Al2Cu (space group I4/mcm), random substitution of aluminum by hafnium, 11.9 defects per 100 lattice sites, i.e. 18% of the Al sublattice
functional: DFT (PBEsol)
r.m.s. atomic displacement √⟨u²⟩ relative to the lattice sites: 0.25 Å
maximum principal strain relative to the perfect crystal at equal volume, in any cell, ±2 percentage points: 2.0 %

free pair of neutral lutetium and mercury atoms, lowest-lying state found, measured from the free-atom dissociation limit
functional: scalar-relativistic r2SCAN
remark: not checked against measurements
interaction energy ΔE_int at 1.6 Å: 24.32 eV
interaction energy ΔE_int at 1.8 Å: 11.27 eV
interaction energy ΔE_int at 2 Å: 5.038 eV
interaction energy ΔE_int at 2.2 Å: 2.035 eV
interaction energy ΔE_int at 2.4 Å: 0.595 eV
interaction energy ΔE_int at 2.6 Å: -0.061 eV

4H-SiC (space group P63mc), F interstitial next to a Cl-for-C substitution (F(i)–Cl(C)), 4H polytype, charge -1, spin 1/2, on the hexagonal site of C, about C1 symmetry, nucleus: F with 1 Si at 1.77 Å, part of the defect, 2.84 Å from the atom with the most spin
functional: PBEsol on HSE06 geometries
remark: in a test radical the isotropic part was over 25% off the all-electron value
isotropic ¹⁹F hyperfine coupling constant: -1.66 MHz
axial component b of the fluorine-19 hyperfine interaction (A∥ = a_iso + 2b): 1.04 MHz

(0001) surface of β-Si3N4 terminated by NH2 (6.0 nm⁻²) and NH (6.0 nm⁻²), etch step (*N)2(*NH)SiCl + Cl2(g) → (*N)(*NH)SiCl2 + *NCl (Cl2 breaking the Si-N back bond (to *N)), in-plane cell area of 1.50 nm²
functional: HSE06-D3(BJ)//r2SCAN+rVV10 with a ωB97M-V cluster correction
remark: not checked against measurements
initial-state adsorption energy Ead (negative for binding): -0.49 eV
E_rxn (product minus isolated reactants): 3.02 eV

alpha-quartz SiO2, Hg-for-Si substitution (HgSi), charge +1, spin 3/2, about C1 symmetry, nucleus: Hg with 2 O at 1.93 to 1.98 Å, part of the defect, 2.49 Å from the atom with the most spin
functional: r2SCAN on HSE06 geometries
remark: a lower, rearranged state exists; the ground state is unsure
atomic spin population (Voronoi partitioning): 0.113 electrons

a-InZnO (In:Zn = 1:2), Zn atom (neighbours O at 1.93, 1.99, 2.15 and 2.38 Å; H at 1.68 Å; nearest metal Zn at 2.62 Å; 1.68 Å from the defect) at an O vacancy holding two H (charge 0; as two H on metals; the missing O was bonded to 2 In and 2 Zn; nearest metals In at 2.1 Å, Zn at 2.2 Å, Zn at 2.4 Å, In at 2.8 Å and Zn at 3.0 Å)
functional: HSE06 ΔSCF on r2SCAN geometries
remark: not checked against measurements; a learned potential made the glass; includes a lasting rearrangement of the glass
Zn 2p core-level binding energy shift relative to the Zn average in the defect-free film: 0.23 eV

a-InGaO (In:Ga = 1:1), O atom (bonded to 3 In and 1 Ga; 3.30 Å from the defect) at an O vacancy (charge 0; the missing O was bonded to 1 In and 2 Ga; nearest metals Ga at 1.5 Å, In at 1.6 Å, Ga at 2.6 Å, Ga at 3.3 Å and In at 3.4 Å)
functional: r2SCAN meta-GGA
remark: not checked against measurements; a learned potential made the glass; with the core hole its sign may differ
initial-state ΔBE(O 1s) vs. the O mean in the defect-free film: 0.14 eV
initial-state O 1s core-level binding energy shift relative to the same atom in the defect-free structure: -0.23 eV

a-InZnO (In:Zn = 1:3), O atom (bonded to 4 Zn; 2.97 Å from the defect) at an O vacancy with one H 2.2 Å away (charge -1; as H on metal; the missing O was bonded to 1 In and 3 Zn; the metals nearest to the vacant site are Zn at 1.6 Å, In at 1.9 Å, Zn at 2.1 Å, Zn at 2.2 Å and Zn at 3.2 Å)
functional: HSE06 on r2SCAN geometries
remark: such values missed their lab check; a learned potential made the glass; the structure isn't a minimum in HSE06; it may ionize in a larger cell; metals trap two of the electrons, and in HSE06 such forms are almost never as stable as charge +1; the sign means little, as η is near 1
nuclear quadrupole coupling constant C_Q of ¹⁷O: 1.86 MHz

capacitor at V = 0 (film: wurtzite Ga0.67Sc0.33N (0001), both electrodes: RhAl (001) with Rh termination), 8 cation layers, ordered alloy with the minority cation in zigzag chains, CsCl-structure RhAl electrodes strained to the film's in-plane lattice, abrupt interfaces, single domain, layer 1 at the interface the polarization points away from
functional: r2SCAN+rVV10
remark: not checked against measurements
electronic density of states D(EF) in cation layer 1: 0.041 per eV per cation
electronic density of states D(EF) in cation layer 2: 0.0053 per eV per cation
electronic density of states D(EF) in cation layer 3: 0.00082 per eV per cation
electronic density of states D(EF) in cation layer 4: 0.00018 per eV per cation
electronic density of states D(EF) in cation layer 5: 0.00056 per eV per cation
electronic density of states D(EF) in cation layer 6: 0.0056 per eV per cation

Nb (space group Im-3m), free-standing 1.17 nm thick (110) film, 5 atomic layers, with 6.4 H atoms/nm² adsorbed in an ordered layer on the top face
functional: PBEsol on rescaled r2SCAN geometries
Fermi-level DOS normalized per conductor atom: 1.17 states/(eV atom)

Al7InN8 (space group Cm), Si interstitial (Si(i)), ordered phase of the alloy
functional: HSE06 hybrid DFT
remark: a lower state may be missing; the host's gap may be too narrow; this method missed its lab check
trap level Et − Ev (+2/0): 3.31 eV
trap depth Ec − Et (+2/0): 1.23 eV

(-111) surface of monoclinic HfO2, hydroxylated with 2.3 terminal and 2.3 bridging OH groups per nm², after exchange of OH for Br at 3.1 per nm², recoil ejection of Br from the surface, Br atom 0.29 Å below the topmost atom, with 2 Br-Hf bonds to the surface, 6.028 eV recoil along the outward surface normal, 1.31 nm² cell, 0 K, single trajectory
functional: r2SCAN molecular dynamics
potential energy change at 14.8 fs: 0.70 eV
potential energy change at 28.3 fs: 1.61 eV
potential energy change at 44.8 fs: 2.48 eV
potential energy change at 62.8 fs: 3.12 eV
potential energy change at 83.8 fs: 3.66 eV
potential energy change at 106.3 fs: 4.06 eV

fragmentation of surface-bound Al(C2H5)3 into Al(C2H5)2 and C2H5 adsorbates on Al-terminated Al3Ti(110) after preadsorption of 17.9 × 10¹⁴ Ti atoms/cm², A = 1.4 nm²
functional: harmonic transition-state theory on r2SCAN+rVV10//rev-vdW-DF2
remark: the same calculation in rev-vdW-DF2 missed its lab check on clean surfaces' barriers; may include the slab's own magnetism; the program warned about an electronic state; an adsorbed state may be short-lived; it may split as it lands; no saddle, and the path may rise further; may be too fast, as any rise to the separated fragments isn't counted
log₁₀ of the forward rate constant kf (s⁻¹) at 200 °C: 12.4
log₁₀ of the forward rate constant kf (s⁻¹) at 300 °C: 12.4
log₁₀ of the forward rate constant kf (s⁻¹) at 400 °C: 12.5

Sn(NMe2)4 adsorbed on bare Ni(111), adsorbed as the whole molecule, 1.20 per square nanometre
functional: vdW-DF2
shortest interfacial N-Ni bond, adsorbate N to substrate Ni: 2.02 Å

CH3CO* → CH3C* + O* on the Al-terminated NiAl(100) surface
functional: r2SCAN+rVV10//rev-vdW-DF2
remark: not checked against measurements
energy of reaction with all species adsorbed separately: -0.74 eV

an adatom of Sc on free-standing monolayer 2H-MoSe2
functional: r2SCAN+rVV10 + spin-orbit coupling
remark: the same atoms are lower as another defect; such values missed their lab check
trap level Et − Ev (+1/0): 0.94 eV
trap depth Ec − Et (+1/0): 0.52 eV
Fermi-level position of the +1/0 charge-state transition, with the vacuum level as zero: -4.54 eV
trap level Et − Ev (0/-1): 1.65 eV
trap depth Ec − Et (0/-1): -0.18 eV
Fermi-level position of the 0/-1 charge-state transition, with the vacuum level as zero: -3.83 eV

ZrHfO4 (space group Pc), W-for-Hf substitution next to a La-for-Hf substitution (WHf–LaHf), polar orthorhombic phase, Hf and Zr in alternate (001) planes, charge -1, spin 1, about C1 symmetry, nucleus: O with 1 W at 2.07 Å, 1 Hf at 2.14 Å and 1 Zr at 2.15 Å, 2.07 Å from the atom with the most spin
functional: DD-PBE0 on HSE06 geometries
remark: the sign means little, as η is near 1
¹⁷O quadrupole coupling constant: 2.69 MHz

N on O's site with added H near the interface of amorphous Al2O3 on amorphous InGaZnO4, 2.7 Å into the amorphous InGaZnO4 from interface 2
functional: TASK
remark: one site in one model; a metastable level in HSE06; the glass itself may hold the carrier; the passivant doesn't stay bonded at the defect; a nearby site is lower; a lower state of another sort isn't counted; includes a wider rearrangement of the stack; an unsure charge correction; the same calculation in HSE06 missed its lab check
ε(+5/+4) − E_VBM, a-InGaZnO4: 0.86 eV

pristine Ru(0001), band of the in-plane vibration of H bonded to three Ru (mixed with the up-and-down vibration of H bonded to three Ru; the higher in wavenumber of 2 such; 3 modes per cell) at the reacting site before the step SiH2* → SiH* + H* (earlier: SiH4 dissociates at its bond to H, then the fragment gives H to the face), simulation cell of 1.0 nm²
functional: r2SCAN+rVV10
remark: such values missed their lab check in r2SCAN+rVV10; one H had left the Si atom beforehand, which the equation doesn't show
lowest harmonic normal-mode frequency within the band: 742 1/cm
maximum harmonic wavenumber among the band's modes: 765 1/cm

Ag on Ti sites of the (113) twin boundary in the C54 polymorph of TiSi2, 2.79 at./nm² of solute, a < b < c
functional: LAK + Landauer transport
remark: the same calculation in r2SCAN missed its lab check on pure metals' clean boundaries; may not be converged
RA_doped − RA_clean: 0.28 fΩ m²
areal resistance: 1.94 fΩ m²
1 − T̄ (T̄ = mean electron transmission probability): 54.0 %
Landauer G/A: 0.2780 ×10¹⁵ S/m²

Si (space group Fd-3m), cleavage through a sheet of P on Si sites in the (111) plane, 3.9 P per nm² or 1 per 2 primitive cells of the plane, neutral cell, cut between atomic planes 2.36 Å apart
functional: r2SCAN meta-GGA
decohesion energy without relaxation at a separation of 0.25 Å beyond the equilibrium interplanar spacing: 0.246 J m⁻²
decohesion energy without relaxation at a separation of 0.39 Å beyond the equilibrium interplanar spacing: 0.483 J m⁻²
decohesion energy without relaxation at a separation of 0.45 Å beyond the equilibrium interplanar spacing: 0.588 J m⁻²
decohesion energy without relaxation at a separation of 0.65 Å beyond the equilibrium interplanar spacing: 0.910 J m⁻²
decohesion energy without relaxation at a separation of 0.9 Å beyond the equilibrium interplanar spacing: 1.239 J m⁻²
decohesion energy without relaxation at a separation of 1.4 Å beyond the equilibrium interplanar spacing: 1.737 J m⁻²

ZnO, Ce-for-Zn substitution (CeZn), defects of charge +2 at 1×10²⁰ cm⁻³, no scattering by free electrons or holes, mean over crystal directions
functional: r2SCAN + T-matrix and Boltzmann transport
remark: this method missed its lab check on dopants that give free carriers; the defect's scattering is probably a little low
κ_lat at room temperature with boundary scattering (L = 20 nm): 8.21 W/m-K
κ_lat at room temperature with boundary scattering (L = 100 nm): 13.0 W/m-K
κ_lat at room temperature with boundary scattering (L = 1000 nm): 17.3 W/m-K

bare Pd(111), C atom (in C2H5Ga; bonded to 3 H and C) of reacted GaEt3 (split into C2H5Ga (on Pd) and 2 × C2H5 (on Pd)), coverage 0.95 per nm²
functional: r2SCAN on r2SCAN+rVV10 geometries
remark: other products may be lower; a charge-transfer final state, so the main line may lie higher
net Bader charge of the core-ionized carbon atom, core-hole charge included: -1.11 e
screening electrons gained by the adsorbate with the core hole (Bader count, which overstates charge transfer): 0.66

H adatom on Rh(211) precovered with 5.6 C atoms per nm², A = 1.07 nm²
functional: rev-vdW-DF2
remark: the layer rearranges into a lower form than its reference
nearest-neighbour H_ads–Rh_surf distance: 1.81 Å

AlN, Mo-for-Al substitution (MoAl), charge +1, spin 1, about C3v symmetry, nucleus: N with 3 Al at 1.91 Å and 1 Mo at 2.06 Å, 2.06 Å from the atom with the most spin
functional: r2SCAN on HSE06 geometries
remark: in a test radical the isotropic part was over 25% off the all-electron value
isotropic part of the nitrogen-14 hyperfine tensor: 0.29 MHz
dipolar hyperfine coupling T of ¹⁴N (A∥ = A_iso + 2T): -1.08 MHz

Co (space group P63/mmc), [-12-10] step on the (10-10) surface, vicinal surface: (30-31), unreconstructed, step height: one layer, terrace width: 11.9 Å, terrace termination: short d12, edge termination: lowest PBEsol energy, min. CN: 8 (Co)
functional: r2SCAN+rVV10 on rescaled PBEsol geometries
remark: this method missed its lab check
step energy per repeat unit along the edge: 320 meV
formation energy per unit length of step edge: 129.6 meV/Å

Pca2₁ Hf0.5Zr0.5O2 with Ge on 3.12% and Ce on 3.12% of the cation sites, at zero stress, one Hf15Zr15GeCeO64 SQS realization, spatially uniform switching, roles of polar and spacer layers exchanged
functional: r2SCAN meta-GGA
remark: the same calculation in r2SCAN+rVV10 missed its lab check; another path to the same state is lower; real films switch at far lower fields
intrinsic coercive field from the maximum slope of the switching path, forward: 11.3 MV/cm
homogeneous-switching coercive field from the path's steepest slope, backward: 11.0 MV/cm

α-Al2O3 (space group R-3c), C on Al's site next to F on O's site, charge +1, spin 1/2, about C1 symmetry, nucleus: Al with 6 O at 1.77 to 2.15 Å, 3.12 Å from the atom with the most spin
functional: DD-PBE0 on HSE06 geometries
remark: the isotropic part lacks core polarization
a_iso(²⁷Al): 13.9 MHz
b(²⁷Al) = (A∥ − A_iso)/2: 1.41 MHz

Ag diffusion along the coincidence interface of Cu(111) with bcc Ta(110), surface cell ratio 14:10, misorientation 10.2°, Ta strain ε1 = 3.1%, ε2 = -2.7%
functional: r2SCAN meta-GGA
remark: this method missed its lab check; an idealized interface
Ag_Cu–V_Cu pair migration barrier along [-101]: 1.11 eV
Ag_Cu–V_Cu pair migration barrier along [1-21]: 1.11 eV

Al on Ga's site with added F near the interface of amorphous HfO2 on amorphous InGaZnO4, 2.9 Å into the amorphous InGaZnO4 from interface 1
functional: TASK
remark: one site in one model; shallow levels aren't counted; its depth differs with its charge
stable charge state at the a-InGaZnO4 VBM: 1 e
thermodynamically stable charge state for EF at the a-InGaZnO4 CBM: -1 e

glassy As2Se3, reaction As-Se + HF → As-F + H-Se of one molecule with one As-Se bond, one typical bond, r = 2.4 Å, θ(As–Se–As) = 106°, nearest neighbors of attacked As: 3 Se, of leaving Se: 2 As
functional: r2SCAN on r2SCAN+rVV10 geometries
remark: not checked against measurements; a learned potential made the glass
E(pre-reaction complex) − E(empty glass) − E(free molecule): -0.19 eV

TiAl (space group P4/mmm), L10 structure, in biaxial tension in (100), equal strains in the plane, free along its normal
functional: r2SCAN meta-GGA
remark: run without spin, though a magnetic state lies lower at the highest stress
strain energy Es at biaxial strain ε = 0.8%: 1.2 meV per atom
strain energy Es at biaxial strain ε = 2%: 6.9 meV per atom
strain energy Es at biaxial strain ε = 4%: 24.8 meV per atom
strain energy Es at biaxial strain ε = 6%: 52.1 meV per atom
strain energy Es at biaxial strain ε = 8%: 86.8 meV per atom
strain energy Es at biaxial strain ε = 9%: 105.9 meV per atom